Calculated properties

PET-OMat-S (machine-learned potential) run on Ba2AuN in R-3m finished: lowest Γ-point phonon frequency excluding acoustic modes (imaginary reported as negative) = 45.73 1/cm
rVV10 run on Sn2HfSiO6 in R3, rhombohedral, under biaxial strain of -3% in the (0001) plane finished: total energy per atom referenced to zero strain = 21.49 meV/atom, half-trace of the in-plane stress tensor (compression negative) = -7.523 GPa
DFT-HSE06 run on scandium zirconium carbide (Sc4ZrC4) in I4/m, tetragonal (remark: doubtful: it includes the strain energy of another functional's geometry) finished: ΔHf = -0.52 eV atom⁻¹
AM05 run on MnGaGe in P4/nmm, -0.8% uniaxial strain along [100] finished: average volume per atom = 14.4 Å³ per atom